{"compound": "ordered Ba0.5Ca1.5ZnN2", "space_group": "#38", "system": "O at the N position (site 2 of 4), site fraction 1/12", "method": "PW91", "remark": "doubtful: it includes the strain energy of another functional's geometry", "energy of substitution [eV]": -2.52}
{"compound": "AlBSb2", "space_group": "#156", "system": "Sn at the Sb position (next to 1 Al and 3 B), site fraction 1/18", "method": "PBE", "remark": "doubtful: it includes the strain energy of another functional's geometry", "energy of substitution [eV]": -0.04}
{"compound": "Ta2NbWAl12", "space_group": "#47", "system": "Cd at the Al position (site 1 of 6), site fraction 1/24", "method": "SevenNet-0 (machine-learned potential)", "energy of substitution [eV]": 1.37}
{"compound": "Au2Cu", "space_group": "#164", "system": "Fe at the Cu position, site fraction 1/9", "method": "SevenNet-l3i5 (machine-learned potential)", "energy of substitution [eV]": 0.92}
{"compound": "YAl3N4", "space_group": "#156", "system": "C at the N position (site 2 of 4), site fraction 1/16", "method": "PBEsol", "remark": "doubtful: it includes the strain energy of another functional's geometry", "energy of substitution [eV]": 4.59}
{"compound": "SnOS", "space_group": "P213", "system": "N substituting for O, 1 in 16", "method": "SevenNet-0 (machine-learned potential)", "energy of substitution [eV]": 3.41}
{"compound": "ordered In0.5Ga0.5P0.5As0.5", "space_group": "#160", "system": "Sn at the P position (next to 1 Ga and 3 In), site fraction 1/8", "method": "SevenNet-l3i5 (machine-learned potential)", "energy of substitution [eV]": 1.12}
{"compound": "ordered PtSSe0.5Te0.5", "space_group": "#6", "system": "Bi at the Te position, site fraction 1/8", "method": "SevenNet-l3i5 (machine-learned potential)", "remark": "doubtful: it includes the strain energy of another functional's geometry", "energy of substitution [eV]": -0.09}
{"compound": "HfNbS4", "space_group": "#164", "system": "Sb at the Nb position, site fraction 1/4", "method": "PBE", "remark": "doubtful: it includes the strain energy of another functional's geometry", "energy of substitution [eV]": 2.80}
{"compound": "ordered Ga0.6Al0.4N", "space_group": "#119", "system": "Pb at the Ga position (site 2 of 2), site fraction 1/15", "method": "PBE", "energy of substitution [eV]": 4.25}
{"compound": "Ga2AlP3", "space_group": "#156", "system": "Sn at the Ga position (site 2 of 2), site fraction 1/8", "method": "PBE", "remark": "doubtful", "energy of substitution [eV]": 1.72}
{"compound": "SnSSe", "space_group": "#8", "system": "Sb at the Se position (site 4 of 4), site fraction 1/8", "method": "rev-vdW-DF2", "remark": "doubtful: it includes the strain energy of another functional's geometry", "energy of substitution [eV]": 1.51}
{"compound": "c-Si", "system": "B on a lattice site, site fraction 1/54", "method": "PET-OMat-S (machine-learned potential)", "energy of substitution [eV]": 0.50}
{"compound": "TiGeSi", "space_group": "#22", "system": "As at the Si position, site fraction 1/12", "method": "r2SCAN+SOC", "remark": "doubtful: it includes the strain energy of another functional's geometry", "energy of substitution [eV]": -0.17}
{"compound": "SnGe2SeTe2", "space_group": "#156", "system": "S at the Te position (3-fold site), site fraction 1/8", "method": "PET-OMAD-S (machine-learned potential)", "energy of substitution [eV]": -0.24}
{"compound": "Ga4Al2As5Sb", "space_group": "P3m1", "system": "Ge substituting for As (site 2 of 5), 1 in 15", "method": "SevenNet-l3i5 (machine-learned potential)", "energy of substitution [eV]": 1.06}
{"compound": "Li2PNO2", "space_group": "#36", "system": "Si at the P position, site fraction 1/6", "method": "PBEsol", "energy of substitution [eV]": 1.30}
{"compound": "ordered Sn0.5Si0.5O2", "space_group": "#65", "system": "Sb at the Sn position, site fraction 1/4", "method": "MACE-MPA-0 (machine-learned potential)", "energy of substitution [eV]": 1.40}
{"compound": "In2O3", "space_group": "#160", "system": "Ce at the In position (5-fold site), site fraction 1/14", "method": "r2SCAN+rVV10", "energy of substitution [eV]": -3.73}
{"compound": "La2O2Se", "space_group": "#164", "system": "Eu at the La position, site fraction 1/12", "method": "PET-OMat-S (machine-learned potential)", "energy of substitution [eV]": 1.28}
{"compound": "Ta2NbWMo2", "space_group": "#35", "system": "Hf at the Nb position, site fraction 1/4", "method": "r²SCAN", "energy of substitution [eV]": 0.57}
{"compound": "CoNi3Si8", "space_group": "Pm-3m", "system": "Fe substituting for Ni, 1 in 12", "method": "SevenNet-0 (machine-learned potential)", "energy of substitution [eV]": -0.28}
{"compound": "ordered Hg0.25Zn0.75S", "space_group": "#115", "system": "Sb at the Hg position, +1.2% biaxial strain in the (001) plane (indexed on the ordered cell), 1 in 4", "method": "r²SCAN", "energy of substitution [eV]": 2.22}
{"compound": "Si4GeC3", "space_group": "#215", "system": "B at the Ge position, site fraction 1/4", "method": "RPBE", "remark": "doubtful: it includes the strain energy of another functional's geometry", "energy of substitution [eV]": -2.19}
{"compound": "FeNbSe4", "space_group": "#187", "system": "Co at the Fe position, site fraction 1/4", "method": "LDA", "remark": "doubtful: it includes the strain energy of another functional's geometry", "energy of substitution [eV]": 0.27}
{"compound": "chalcopyrite CdSiAs2", "space_group": "#122", "system": "In at the Cd position, site fraction 1/8", "method": "SCAN", "remark": "doubtful: it includes the strain energy of another functional's geometry", "energy of substitution [eV]": 0.81}
{"compound": "CuGaSe2", "space_group": "#156", "system": "Sn at the Ga position, site fraction 1/9", "method": "PW91", "remark": "doubtful: it includes the strain energy of another functional's geometry", "energy of substitution [eV]": 0.69}
{"compound": "B2 NiAl", "system": "Pt at the Ni position, site fraction 1/16", "method": "PBE", "energy of substitution [eV]": -0.52}
{"compound": "ordered In0.5Al0.5P0.5Sb0.5", "space_group": "#25", "system": "Si at the P position, site fraction 1/8", "method": "PET-OMat-S (machine-learned potential)", "energy of substitution [eV]": 1.22}
{"compound": "Cd3SSe2", "space_group": "P-3m1", "system": "Sb substituting for S, 1 in 4", "method": "PBEsol", "energy of substitution [eV]": 1.91}
{"compound": "TaWS4", "space_group": "#187", "system": "La at the Ta position, site fraction 1/4", "method": "optB88-vdW", "remark": "doubtful: it includes the strain energy of another functional's geometry", "energy of substitution [eV]": 2.44}
{"compound": "Ga2NP", "space_group": "#115", "system": "O at the N position, site fraction 1/8", "method": "PBE+D4", "remark": "doubtful: it includes the strain energy of another functional's geometry", "energy of substitution [eV]": -1.77}